| Compound | Case | Theory | d(Re–N) [Å] |
|---|---|---|---|
| gaseous Re(NMe2)⁻ | sextet, anion of: (dimethylamido)rhenium | ωB97X-D3(BJ) | 2.073 |